We ran vdW-DF on Ni4ZnO5 (Immm) (remark: not the ground state) and found that its magnetic moment is 0.8 μB per atom.
When LaCrSe3(010) (Pnma) (film 3.9 angstroms in thickness) is calculated with DFT (PBEsol), the magnetic moment is 0.6 μB per atom.